First-principles data

Q: What does LAK on r2SCAN geometries give for the 24 Ga atoms in amorphous InGaZnO4 with a low mass density of 5.53 g cm⁻³ (defect-free, quenched sample 2) (remark: such values missed their lab check; a learned potential made the glass)?
A: The ⁷¹Ga C_Q magnitude averaged over all sites is 17.0 MHz, the site-averaged magnitude of the ⁷¹Ga NMR quadrupolar coupling C_Q (18 sites with 4 O in the first coordination shell) is 16.7 MHz and the site-averaged magnitude of the ⁷¹Ga NMR quadrupolar coupling C_Q (6 sites with 5 O in the first coordination shell) is 18.1 MHz.